First-principles data

Formula	Case	Theory	Remark	Result
amorphous In-Ga-Zn oxide (In:Ga:Zn = 2:1:2)	O atom (bonded to 1 In and 3 Zn; 3.71 Å from the defect) at an O vacancy (charge 0; the missing O was bonded to 2 In and 2 Zn; nearest metals In at 2.0 Å, In at 2.2 Å, Zn at 2.6 Å, Zn at 3.1 Å and In at 3.7 Å)	HSE06 on r2SCAN geometries	such values missed their lab check; a learned potential made the glass; it may ionize in a larger cell	¹⁷O quadrupole coupling constant (C_Q) 2.21 MHz
a-InGaZnO4 slab with a surface OH concentration of 6.9 per nm²	reaction O-InMe(dmp)* + H2O → O-In(OH)(dmp)* + CH4 (co-reactant's ligand exchange; following O-H* + InMe2(dmp) → O-InMe(dmp)* + CH4; the grafted In is bonded to two O of the surface; dmp = 3-dimethylaminopropyl), cell area 1.16 nm²	rev-vdW-DF2//r2SCAN+rVV10	not checked against measurements; one patch of a glass that a learned potential made	energy change on reactant adsorption (adsorbed minus separated) -0.77 eV; energy of the separated products relative to the separated reactants -0.66 eV; reaction energy ΔE at the best site sampled, with reactants and products at infinite separation -1.13 eV; energy of the adsorbed products relative to the separated reactants, prior to desorption -0.80 eV; desorption energy of the gaseous byproduct 0.15 eV
a-Si3N4 slab terminated by NH2 (4.3 nm⁻²) and NH (4.3 nm⁻²)	pinacolborane adsorbed, 10 Pa gas pressure, 1.16 nm² cell	transition-state theory on HSE06-D3(BJ)//r2SCAN+rVV10	not checked against measurements; one patch of a glass that a learned potential made; the slab has a lower form	log10 θ_mol,eq (fractional, non-reactive) at 250 °C -5.3
amorphous phase of In-Ga-Zn-O with 5:1:6 cation stoichiometry	O atom (bonded to 4 Zn at 1.95 to 2.10 Å), pristine, quenched model 3	LAK on r2SCAN geometries	such values missed their lab check; a learned potential made the glass	¹⁷O quadrupole coupling constant (C_Q) 1.35 MHz
amorphous phase of In-Ga-Zn-O with 4:1:1 cation stoichiometry	In atom (with a share of the trapped electrons; neighbours O at 2.10, 2.22, 2.28 and 2.31 Å; nearest metal Ga at 2.90 Å; 1.8 Å from the defect) at an O vacancy (charge 0; the missing O was bonded to 3 In and 1 Ga; nearest metals Ga at 1.5 Å, In at 1.8 Å, In at 2.3 Å, In at 2.8 Å and In at 3.8 Å)	HSE06 on r2SCAN geometries	such values missed their lab check, which had only other elements; a learned potential made the glass	indium-115 quadrupolar coupling C_Q -309 MHz; quadrupolar asymmetry parameter ηQ 0.57
SiO2 (amorphous, low density)	one HCl molecule, bottleneck of one cell, ring = 8 Si + 8 O, d(bottleneck center–nearest atom) = 2.79 Å in the unperturbed host, guest–host d_min = 1.77 Å for H···O	r2SCAN+rVV10	the glass is a bond-switching model; the top is approximate, as no saddle converged	hopping distance for the barrier crossing 4.6 Å; maximum host-atom displacement between the endpoints of the migration step 0.1 Å; single-hop migration barrier from the shallower site (coarser settings) 0.28 eV; activation energy for that single hop out of the deeper well (coarser computational settings) 0.35 eV
one Nb atom on free-standing graphene with a four-atom hole (one C and its three neighbours) whose 6 rim atoms each carry one H	-	RPBE on r2SCAN+rVV10 geometries	the same calculation in r2SCAN+rVV10 missed its lab check	transition-state energy for penetration relative to the free atom -2.24 eV; relative energy of the pass-through transition state (zero: adatom on pristine sheet) -1.51 eV
one Ir atom on a free-standing 1H-WSe2 sheet with an O impurity on one Se site of the upper surface	-	r2SCAN+rVV10	this method missed its lab check; the saddle is unconfirmed	transition-state energy for penetration relative to the free atom -0.99 eV; transition-state energy for passing through the sheet, relative to bulk Ir 6.59 eV; relative energy of the pass-through transition state (zero: adatom on pristine sheet) 1.56 eV
Al(acac)(CH3)2 adsorbed on Al/Ir-terminated IrAl(110)	acac: acetylacetonate	r2SCAN+rVV10//rev-vdW-DF2	the same calculation in rev-vdW-DF2 missed its lab check; a bond is so stretched that an adsorbate may be little more than its pieces	adsorption energy E_ads (negative = bound) -2.34 eV; ΔE_form (ref. Al(s), CH4(g), H2O(g), H2(g)) 3.03 eV
cubic TaC	Cd substitutional on Ta	GGA-PBEsol	not checked against measurements	relaxation volume 4.2 Å3; strain derivative of the formation energy under tensile biaxial strain in the (001) plane -149 meV/%; dE_f/dε (uniaxial stress ∥ [100], tensile ε > 0) -64 meV/%
gas-phase dissociation SiH2(NMe3) → SiH(NMe3) + H	-	r2SCAN-D4//ωB97X-D3(BJ)	not checked against measurements	BDE at 0 K 3.17 eV
gas-phase dissociative ionization e⁻ + BCl3(py) → BCl3⁺ + pyridine + 2 e⁻	py: pyridine	PBE0-D3(BJ)//ωB97X-D3(BJ)	not checked against measurements	thermochemical threshold at 0 K 12.40 eV
gas-phase reaction Ru(iPr-amd)2(CO)2 → Ru(iPr-amd)2(CO) + CO	iPr-amd: N,N'-diisopropylacetamidinato	a collision-limit estimate on ωB97M-V//PBE0-D3(BJ)	not checked against measurements	log10(k∞,max/s⁻¹) at 200 °C -0.6; log10(k∞,max/s⁻¹) at 300 °C 2.9; log10(k∞,max/s⁻¹) at 400 °C 5.2
wurtzite GaN with Gd on 8.33% of the cation sites	(0001) film at 0% biaxial strain, one quasi-random Ga44Gd4N48 cell, uniform polarization reversal through the layered hexagonal structure	GGA-PBEsol	not checked against measurements	ΔEsw (switching barrier) 485.8 meV per formula unit; energy difference between the reversed and initial states at fixed dopant positions 0.4 meV per formula unit
gaseous TiFCl⁻	doublet, anion of: chlorofluorotitanium	ωB97X-D3(BJ)	a ground state's spin is unsure	interatomic distance d(Ti-F) 1.858 Å; interatomic distance d(Ti-Cl) 2.320 Å; Cl–Ti–F angle 180 °
CH2C* dissociation to CHC* and H* on the Mo/N termination of β-Mo2N(001)	-	rev-vdW-DF2	not checked against measurements	reaction energy at infinite separation of the adsorbed species 0.39 eV